Simulation summary

We ran r2SCAN+rVV10 on the band of the rock of CH3 bonded to Si (mixed with the rock of CH3 bonded to Si and W; the higher in wavenumber of 2 such; one mode per cell) at the reacting site after the step SiMe3(NMe2) → SiMe3* + NMe2* on clean W(110) (supercell cross-section 1.1 nm²) (remark: such values missed their lab check in r2SCAN+rVV10; the product may have lower forms) and found that its harmonic wavenumber is 817 cm-1 and its harmonic wavenumber with D in place of H is 657 cm-1.